Calculated properties

According to HSE06, a magnesium substitutional on niobium (MgNb) in ferroelectric LiNbO$_3$ (remark: this charge state isn't settled) has a distance from the Mg atom to its nearest neighbour, O (charge +3) of 1.88 Å and a displacement of the Mg atom from the lattice site (charge +3) of 0.69 Å.

According to r2SCAN, a magnesium substitutional on germanium (MgGe) in α-quartz GeO$_2$ (remark: this charge state isn't settled) has a distance from the Mg atom to its nearest neighbour, O (charge -2) of 1.91 Å and a displacement of the Mg atom from the lattice site (charge -2) of 0.16 Å.